Formula & System & Theory & Remark & Elastic stiffness constant C11 [GPa] & Elastic stiffness constant C12 [GPa] & Elastic stiffness constant C13 [GPa] & Elastic stiffness constant C33 [GPa] & Elastic stiffness constant C44 [GPa] \\
\hline
Zn₀.₆₇Mg₀.₃₃O (wurtzite), La content 4.17% of cation sites, compensating cation vacancies 2.08% of cation sites & single-domain, fully relaxed Zn₂₉Mg₁₆La₂O₄₈ supercell, one special quasi-random structure & DFT-PBEsol & not checked against measurements & 170 & 99 & 89 & 160 & 38 \\